1. Lu3Zr2N4 (P-3m1): DFT (LDA) (remark: doubtful: it includes the strain energy of another functional's geometry) enthalpy of formation -1.92 eV per atom